Computed values

HSEsol gives a (010)-oriented surface of BeZnS2 (space group Pmc21, no. 26) (thickness t = 12.5 Å) an EA of 2.50 eV. GGA-PBEsol gives a (001)-oriented surface of SrYAgSe3 (space group P21/m, no. 11) (thickness t = 8.9 Å) an EA of 3.69 eV. HSE gives a (110)-oriented surface of Ba2SrSeO6 (space group Fm-3m, no. 225) (thickness t = 5.9 Å) an EA of 2.27 eV. r²SCAN gives a two-dimensional (2D) nanosheet of InSbSe3 an EA of 4.73 eV.